With RPBE ΔSCF on r2SCAN+rVV10 geometries, we obtain for a surface Mo atom (bonded to O and 10 Mo, and to Cl of the adsorbate; 1.1 Å below the adsorbate-free surface's top heavy atom; one of 4 alike) beside the adsorbed product of the step TiCl4 → TiCl3* + Cl* on Mo(110) with one threefold-site O atom per two top-layer Mo atoms (2×1 periodicity) (adsorption density 0.89 nm⁻²) (remark: its lab check passed, but had no case like this; the product may have lower forms) a core-level Mo 3d5/2 binding energy (from the Fermi level, calibrated to one measured line) of 228.00 eV and a core-level Mo 3d5/2 binding-energy shift (relative to the substrate's own line) of 0.10 eV.